Simulation summary

The (001) facet of TaNi4P2 (tantalum nickel phosphide) in P4_2/mnm, no. 136 (film thickness 8.7 Å) was studied in HSE06, where its N(E) within ~0.2 eV of EF equals 0.361 states/eV per atom.
A sheet of HfS2 (hafnium sulfide) in R-3m, no. 166 (layer count 4) was studied in HSE06+D3, where its effective mass of electrons equals 0.42 mₑ.